formula, case, method, remark, result
(0001) surface of β-Si3N4 bearing 6.0 NH2 and 6.0 NH per square nanometer, "band of the rock of NH2 bonded to Si (mixed with the antisymmetric Si-N stretch of NH bonded to two Si; 4 modes per cell) at the reacting site before the step N-H* + HfCl4 → N-HfCl3* + HCl, 1.5 nm² cell", DFT (PBEsol), "not checked against measurements; less sure, as it couples to atoms that were held; rough, from few k-points", sum of the two in-plane components of the infrared intensity per cell 790 km/mol
α-cristobalite SiO2(101) with 4.9 single silanols per nm², "band of the O-H stretch of hydrogen-bonded OH bonded to Si (the lower in wavenumber of 2 such; one mode per cell) at the reacting site after the step Hf-O-H* + GaMe3 → Hf-O-GaMe2* + CH4 (earlier: HfCl4 binds at O-H and loses Cl as HCl, then H2O replaces the grafted group's Cl with OH, releasing HCl (three times)), 1.6 nm² cell", DFT (PBEsol), not checked against measurements; the product may have lower forms, "infrared intensity I⊥ (per cell, field perpendicular to the surface plane) 460 km/mol"
hydroxylated α-Al2O3(0001) (15.3 bridging OH/nm²), "band of the rock of CH3 bonded to Si (the 2nd highest in wavenumber of 3 such; 2 modes per cell) at the reacting site before the step O-SiMe3* + Al2Me6 → O-Al2Me5* + SiMe4 (earlier: SiMe3(NMe2) binds at O-H and loses NMe2 as HNMe2), 1.4 nm² cell", rev-vdW-DF2, not checked against measurements, "infrared intensity I⊥ (per cell, field perpendicular to the surface plane) 2.8 km/mol"
hydroxylated (-111) face of monoclinic-phase HfO2 with singly coordinated OH at 2.3 nm⁻² and bridging OH at 2.3 nm⁻², "band of the Mo-O stretch of O bonded to Mo (one mode per cell) at the reacting site before the step O-MoF5* + H2O → O-MoF4(OH)* + HF (earlier: MoF6 binds at O-H and loses F as HF), 1.3 nm² cell", DFT (PBEsol), "not checked against measurements; other bonds also changed, which the equation doesn't show", "infrared intensity I⊥ (per cell, field perpendicular to the surface plane) 14 km/mol"